Within r2SCAN meta-GGA, HfSnN2 (R3m) is found to have a magnetic moment of 0.0 μB/atom. MgZnSi₂As₄ (I-4, No. 82) was studied in r2SCAN meta-GGA, where its magnetic moment equals 0.0 μB/atom. Ag₂HgI₄ (P2₁, No. 4) was studied in r2SCAN meta-GGA, where its magnetic moment equals 0.0 μB/atom. NO₂ (P6₃mc, No. 186) was studied in r2SCAN+D4, where its magnetic moment equals 0.0 μB/atom. Within HSE06+D3, NaCuZn3Te4 (P63mc) is found to have a magnetic moment of 0.0 μB/atom. Li2Sc3O5 (C2/m) was studied in DFT (PBEsol), where its magnetic moment equals 0.0 μB/atom. Within rev-vdW-DF2, CaCN₂ (R-3m, No. 166) is found to have a magnetic moment of 0.0 μB/atom. Within DFT (PBE), TcRhSi2 (P21) is found to have a magnetic moment of 0.0 μB/atom. Within r2SCAN meta-GGA, Pt₂CuZn (P4/mmm, No. 123) is found to have a magnetic moment of 0.0 μB/atom. Within r2SCAN meta-GGA, Sc₂B₂O₅F₂ (I-42m, No. 121) is found to have a magnetic moment of 0.0 μB/atom. RbB₂F₇ (P-1, No. 2) was studied in r2SCAN+rVV10, where its magnetic moment equals 0.0 μB/atom. Tl₂Sb₂TeSe₃ (R3m, No. 160) was studied in r2SCAN meta-GGA, where its magnetic moment equals 0.0 μB/atom. Zr₅Bi₃Sb (P6₃/mcm, No. 193) was studied in r2SCAN meta-GGA, where its magnetic moment equals 0.0 μB/atom. Within r2SCAN meta-GGA, CaPtSb (Pnma, No. 62) is found to have a magnetic moment of 0.0 μB/atom. SrPdIn₂ (Cmcm, No. 63) was studied in r2SCAN meta-GGA, where its magnetic moment equals 0.0 μB/atom. SnS₂ (R-3m, No. 166) was studied in r2SCAN+rVV10, where its magnetic moment equals 0.0 μB/atom.